Computed values

DFT (PBE) run on Ti4CN in Cmmm, (100) surface, 3.5 Å film finished: average nearest-neighbor distance = 2.043 angstrom, slab thickness between the outermost nuclei = 2.577 angstrom, shortest interatomic contact = 2.011 angstrom
DFT (PBEsol) run on (010)-oriented Sb4Se3Te3 surface in C2/m, 4.1 Å thick finished: average nearest-neighbor distance = 2.643 angstrom, slab thickness between the outermost nuclei = 3.995 angstrom, shortest interatomic contact = 2.547 angstrom
DFT-LDA run on LaAuSb2 in P4/nmm, (100) surface, 6.6 Å film finished: average nearest-neighbor distance = 2.912 angstrom, slab thickness between the outermost nuclei = 5.141 angstrom, shortest interatomic contact = 2.695 angstrom
DFT (PBE) run on (100)-oriented β-Sn surface in I41/amd, 5.9 Å thick finished: average nearest-neighbor distance = 2.958 angstrom, slab thickness between the outermost nuclei = 2.681 angstrom, shortest interatomic contact = 2.958 angstrom
DFT (PBE) run on (110)-oriented Ni surface in Fm-3m, 3.7 Å thick finished: average nearest-neighbor distance = 2.351 angstrom, slab thickness between the outermost nuclei = 2.305 angstrom, shortest interatomic contact = 2.305 angstrom
DFT (PBEsol) run on (010)-oriented TiPdSi2 surface in P21/m, 5.3 Å thick finished: average nearest-neighbor distance = 2.432 angstrom, slab thickness between the outermost nuclei = 4.103 angstrom, shortest interatomic contact = 2.330 angstrom
DFT (PBEsol) run on (001)-oriented fcc La surface, 20.4 Å thick finished: average nearest-neighbor distance = 3.545 angstrom, slab thickness between the outermost nuclei = 17.51 angstrom, shortest interatomic contact = 3.516 angstrom
DFT (PBE) run on (11-20)-oriented Li2MgSnGe2 surface in R3m, 9.0 Å thick finished: average nearest-neighbor distance = 2.703 angstrom, slab thickness between the outermost nuclei = 7.466 angstrom, shortest interatomic contact = 2.637 angstrom
DFT (PBEsol) run on (11-20)-oriented Hg4ZnSeTe4 surface in R3m, 4.5 Å thick finished: average nearest-neighbor distance = 2.644 angstrom, slab thickness between the outermost nuclei = 2.957 angstrom, shortest interatomic contact = 2.556 angstrom
DFT (PBE) run on TaB in Fm-3m, (001) surface, 13.8 Å film finished: average nearest-neighbor distance = 2.261 angstrom, slab thickness between the outermost nuclei = 11.77 angstrom, shortest interatomic contact = 2.209 angstrom
DFT (PBEsol) run on (100)-oriented VMoGe4 surface in P21/m, 12.6 Å thick finished: average nearest-neighbor distance = 2.549 angstrom, slab thickness between the outermost nuclei = 11.58 angstrom, shortest interatomic contact = 2.489 angstrom
DFT (PBE) run on (100)-oriented Sn2SSe surface in Pmn21, 4.1 Å thick finished: average nearest-neighbor distance = 2.657 angstrom, slab thickness between the outermost nuclei = 3.253 angstrom, shortest interatomic contact = 2.608 angstrom